Calculated properties

MnMo3V4 in P4/mmm; r2SCAN; reflectance at 589 nm 60.07 %; refractive index at 589 nm 3.812; extinction coefficient at 589 nm 3.877; refractive index at 193 nm 0.736; extinction coefficient at 193 nm 2.833
Sc2Au in I4/mmm; r2SCAN; reflectance at 589 nm 52.16 %; refractive index at 589 nm 1.746; refractive index at 193 nm 1.735; extinction coefficient at 193 nm 2.331
TcPb2O4 in I4/mmm; r2SCAN; reflectance at 589 nm 26.88 %; refractive index at 589 nm 2.912; extinction coefficient at 589 nm 0.791; refractive index at 193 nm 2.020; extinction coefficient at 193 nm 1.927
Al2Ti6O in P-3m1, at 9 gigapascals; PBEsol; reflectance at 589 nm 55.16 %; refractive index at 589 nm 3.307; extinction coefficient at 589 nm 3.309; refractive index at 193 nm 1.447; extinction coefficient at 193 nm 1.987
MgSnSe2 in Pmmn; rev-vdW-DF2; reflectance at 589 nm 49.93 %; refractive index at 589 nm 4.013; refractive index at 193 nm 1.577; extinction coefficient at 193 nm 1.624
GePoTe in P2_1/m; r2SCAN+rVV10; reflectance at 589 nm 63.99 %; refractive index at 589 nm 2.217; extinction coefficient at 589 nm 3.778; refractive index at 193 nm 1.145; extinction coefficient at 193 nm 1.756
Cu3Au-type Pt3Ti, -3% axial strain along [110] at fixed cross-section; WC; reflectance at 589 nm 60.95 %; refractive index at 589 nm 5.385; extinction coefficient at 589 nm 3.793; refractive index at 193 nm 1.298; extinction coefficient at 193 nm 1.911
Ti3TaC2Ge2 in Pmm2; LAK; reflectance at 589 nm 46.82 %; refractive index at 589 nm 3.495; extinction coefficient at 589 nm 2.467; refractive index at 193 nm 1.627; extinction coefficient at 193 nm 2.412
In2CuAgS4 in I-42m, sheared by +1.12% between the [001] and [110] axes; PBEsol; reflectance at 589 nm 25.01 %; refractive index at 589 nm 2.755; extinction coefficient at 589 nm 0.771; refractive index at 193 nm 2.014; extinction coefficient at 193 nm 1.890
MoWSn2Te8 in P3m1; LDA; reflectance at 589 nm 45.22 %; refractive index at 589 nm 3.643; extinction coefficient at 589 nm 2.245; refractive index at 193 nm 1.123; extinction coefficient at 193 nm 2.123
YAgS2 in R3m; HSE06+BSE; reflectance at 589 nm 22.52 %; refractive index at 589 nm 2.806
Al2Ti in Cmmm; v2-sregTM; reflectance at 589 nm 56.17 %; refractive index at 589 nm 3.132; extinction coefficient at 589 nm 3.393; refractive index at 193 nm 1.183; extinction coefficient at 193 nm 3.166